Simulation summary

Q: What does r2SCAN give for rhombohedral InGa$_{6}$Sb$_{5}$As$_{2}$ (#160) ((0001) in-plane biaxial strain of +1.5%)?
A: The strain normal to the (0001) plane is -0.691 %.

Task: estimate the r2SCAN+D3(BJ) result for trigonal Ta$_{2}$Sn$_{3}$Te$_{10}$ (#164) ((0001) in-plane biaxial strain of +2%).
Answer: strain normal to the (0001) plane -1.548 %

Q: What does r2SCAN give for rhombohedral Co$_{4}$NiVS$_{8}$ (#160) ((0001) in-plane biaxial strain of +3%)?
A: The strain normal to the (0001) plane is -2.190 %.

Q: What does HSE06 give for rhombohedral Pb$_{3}$CdTe$_{4}$ (#166) ((0001) in-plane biaxial strain of -2.4%)?
A: The strain normal to the (0001) plane is 2.510 %.

Q: What does r2SCAN+D3(BJ) give for WTa2S4Se2 (P-6m2) (-3% biaxial strain in the (0001) plane)?
A: The strain normal to the (0001) plane is 0.702 %.

Q: What does r2SCAN give for trigonal Ge$_{4}$SiC (#156) ((0001) in-plane biaxial strain of -2%)?
A: The strain normal to the (0001) plane is 0.768 %.

Task: estimate the r2SCAN result for YIn5AlN7 (R3m) (-1% biaxial strain in the (0001) plane).
Answer: strain normal to the (0001) plane 0.504 %

Task: estimate the HSE06 result for trigonal LaLiCdAs$_{2}$ (#156) ((0001) in-plane biaxial strain of -0.75%).
Answer: strain normal to the (0001) plane 0.504 %